Within HSE06 on r2SCAN geometries, an H atom (neighbours In at 1.83 Å (which has 4 O); nearest O at 2.41 and 2.62 Å; H at 1.44 Å) at two interstitial H from a split H2 (charge 0; as one H on metal and a hydroxyl; the metals nearest to either H are In at 1.8 Å, Ga at 2.6 Å, In at 2.7 Å, In at 2.7 Å and In at 2.8 Å) in amorphous In-Ga oxide (In:Ga = 2:1) (remark: such values missed their lab check, which had only other elements; a learned potential made the glass) is found to have a quadrupole coupling C_Q of ²H of 0.041 MHz and a field-gradient asymmetry η of 0.34.
Within HSE06 on r2SCAN geometries, an H atom (neighbours In at 1.86 Å (which has 4 O), In at 2.17 Å (5 O); nearest O at 2.39 and 2.51 Å) at interstitial H (charge -1; as H on metal; nearest metals In at 1.9 Å, In at 2.2 Å, In at 2.7 Å, In at 2.8 Å and Ga at 2.9 Å) in amorphous indium gallium zinc oxide with an atomic ratio of In:Ga:Zn = 3:2:1 (remark: such values missed their lab check, which had only other elements; a learned potential made the glass; usually not the lowest form at this charge) is found to have a quadrupole coupling C_Q of ²H of 0.042 MHz and a field-gradient asymmetry η of 0.40.
An H atom (neighbours In at 1.70 Å (which has 4 O), Zn at 1.81 Å (5 O), In at 2.41 Å (4 O); nearest O at 2.17 and 2.50 Å) at an O vacancy with one H 2.3 Å away (charge -1; as H on metal; the missing O was bonded to 3 In and 1 Ga; the metals nearest to the vacant site are Ga at 1.8 Å, In at 2.1 Å, In at 2.3 Å, In at 2.7 Å and Zn at 3.0 Å) in amorphous indium gallium zinc oxide with an atomic ratio of In:Ga:Zn = 3:1:2 was studied in LAK on r2SCAN geometries (remark: such values missed their lab check, which had only other elements; a learned potential made the glass; the structure isn't a minimum in HSE06; it may ionize in a larger cell; metals trap two of the electrons, and in HSE06 such forms are almost never as stable as charge +1), where its quadrupole coupling C_Q of ²H equals 0.086 MHz and its field-gradient asymmetry η equals 0.27.
Within HSE06 on r2SCAN geometries, an H atom (of a hydroxyl; nearest O at 0.993 and 1.66 Å; its O has Ga at 1.88 Å (which has 5 O), Ga at 1.95 Å (4 O); H at 2.00 Å) at an O vacancy with two H 4.0 and 5.8 Å away (charge +2; as one H on metal and a hydroxyl; the missing O was bonded to 3 Ga; the metals nearest to the vacant site are Ga at 2.1 Å, Ga at 2.2 Å, Ga at 2.6 Å, Ga at 2.8 Å and Ga at 3.0 Å) in amorphous In-Ga-O with In:Ga = 1:5 (remark: such values missed their lab check, which had only other elements; a learned potential made the glass; includes a lasting rearrangement of the glass) is found to have a quadrupole coupling C_Q of ²H of 0.202 MHz and a field-gradient asymmetry η of 0.01.